With HSE06 hybrid DFT, we obtain for Ac1 Pm1 S3 (space group Pnma, no. 62) (remark: 4f levels left out) a computed least direct gap of 1.83 eV, a computed band gap with spin-orbit coupling of 1.78 eV and a computed least direct gap with spin-orbit coupling of 1.78 eV. With HSE06 hybrid DFT, we obtain for SnGeTe2 (space group R-3m) a computed band gap of 0.43 eV. With HSE06 hybrid DFT, we obtain for C2 Li1 Mn2 Na5 O14 P2 (space group Pm, no. 6) a sizes of the largest moments within atomic spheres (Mn) of 4.21 μB. With r2SCAN meta-GGA, we obtain for Fe1 Ru2 W1 (space group P4/mmm, no. 123) a resistivity times mean free path along worst axis of 11.3 ×10⁻¹⁶ Ω m².